Calculated properties

overall reaction RuCl4(g) + 2H2O(g) = Ru(s) + O2(g) + 4HCl(g)
functional: ωB97M(2) with measured sublimation enthalpies
remark: the same calculation in ωB97M-V missed its lab check
ΔH_rxn(298 K): 2.30 eV

reaction Sc(Me-amd)3(g) + SiH3N(CH3)2(g) → ScSi(s) + CH3NCH2(g) + 3 C2H4(g) + 6 HCN(g) + 13/2 H2(g), Me-amd: N,N'-dimethylacetamidinate
functional: ωB97M-V with measured sublimation enthalpies and rev-vdW-DF2's formation energy of the solid
remark: this method missed its lab check
ΔH_rxn(298 K): 13.67 eV

reaction Ir(hfac)(CO)2(g) + (CH3)2NNH2(g) → Ir(s) + 2 CF3CHO(g) + CH3NCH2(g) + HCN(g) + 2 CO(g) + 1/2 H2(g), hfac: hexafluoroacetylacetonate
functional: ωB97M-V with measured sublimation enthalpies
remark: this method missed its lab check
ΔH_rxn(298 K): 2.57 eV

the reaction Ti(CH3)2Cp2(g) + 11 AlH3(N(CH3)3)(g) → Al3Ti(s) + AlCp(g) + 7 AlH2(CH3)(g) + 11 N(CH3)3(g) + 9/2 H2(g)
functional: CCSD(T) with measured sublimation enthalpies and rev-vdW-DF2's formation energy of the solid
ΔH_rxn(298 K): 6.12 eV

the reaction Co(iPr-amd)2(g) + 2 SiH4(g) → CoSi2(s) + 4 CH3CCH(g) + 2 CH3CN(g) + 10 H2(g) + N2(g), iPr-amd: N,N'-diisopropylacetamidinate
functional: ωB97M(2) with measured sublimation enthalpies and rev-vdW-DF2's formation energy of the solid
remark: the same calculation in ωB97M-V missed its lab check
ΔH_rxn(298 K): 9.23 eV

the reaction W(CH3)6(g) + 3 CH3CH(CH3)OH(g) → W(s) + 3 CH3C(CH3)O(g) + 6 CH4(g)
functional: CCSD(T) with measured sublimation enthalpies
ΔH_rxn(298 K): -5.53 eV

reaction Ni(CH2CHCH2)Cp(g) + SiCl4(g) + 3 H2(g) → NiSi(s) + CpH(g) + CH3CHCH2(g) + 4 HCl(g)
functional: ωB97M-V with measured sublimation enthalpies and rev-vdW-DF2's formation energy of the solid
remark: this method missed its lab check
ΔH_rxn(298 K): 0.46 eV

the reaction Pt(CH3)3Cp(g) + 73/8 O2(g) → Pt(s) + 8 CO2(g) + 19/4 H2(g) + 9/4 H2O(g)
functional: CCSD(T) with measured sublimation enthalpies
ΔH_rxn(298 K): -40.38 eV

reaction Ru(acac)2(CO)2(g) + 6 AlH3(N(CH3)3)(g) → RuAl6(s) + 6 N(CH3)3(g) + 2 CH3CHCH2(g) + 6 CO(g) + 10 H2(g), acac: acetylacetonate
functional: CCSD(T) with measured sublimation enthalpies and rev-vdW-DF2's formation energy of the solid
ΔH_rxn(298 K): 3.16 eV

reaction ScCp3(g) + 63/5 Al(CH3)2Cl(g) → Al3Sc(s) + 33/10 AlCp(g) + 63/10 Al(CH3)Cl2(g) + 3/2 H2(g) + 87/5 CH3(g)
functional: ωB97M(2) with measured sublimation enthalpies and rev-vdW-DF2's formation energy of the solid
remark: the same calculation in ωB97M-V missed its lab check
ΔH_rxn(298 K): 36.11 eV

the reaction NiCl2(g) + 1/2 N2H4(g) → Ni(s) + 1/2 N2(g) + 2 HCl(g)
functional: ωB97M-V with measured sublimation enthalpies
remark: this method missed its lab check
ΔH_rxn(298 K): -1.63 eV

reaction Rh(hfac)(CO)2(g) + 5/2 O2(g) → Rh(s) + 5/2 CF2O(g) + 2 CO2(g) + 5/2 CO(g) + HF(g), hfac: hexafluoroacetylacetonate
functional: CCSD(T) with measured sublimation enthalpies
ΔH_rxn(298 K): -10.13 eV

the reaction MoO2Br2(g) + 3 SiHCl3(g) + 5 H2(g) → MoSi2(s) + SiBr2(g) + 9 HCl(g) + 2 H2O(g)
functional: ωB97M(2) with measured sublimation enthalpies and rev-vdW-DF2's formation energy of the solid
remark: the same calculation in ωB97M-V missed its lab check
ΔH_rxn(298 K): 5.32 eV

reaction NiCp2(g) + 3 Al(N(CH3)2)3(g) → NiAl3(s) + 9 CH3NCH2(g) + 5 C2H2(g) + 9/2 H2(g)
functional: ωB97M-V with measured sublimation enthalpies and rev-vdW-DF2's formation energy of the solid
remark: this method missed its lab check
ΔH_rxn(298 K): 19.87 eV

5 Mo(CO)6(g) + 3 SiH4(g) → Mo5Si3(s) + 30 CO(g) + 6 H2(g)
functional: ωB97M-V with measured sublimation enthalpies and rev-vdW-DF2's formation energy of the solid
remark: this method missed its lab check
ΔH_rxn(298 K): 7.26 eV

reaction MoCp(CO)2(NO)(g) + 21/4 O2(g) → Mo(s) + 4 CO2(g) + 3 CO(g) + 1/2 N2(g) + 5/2 H2O(g)
functional: CCSD(T) with measured sublimation enthalpies
ΔH_rxn(298 K): -23.76 eV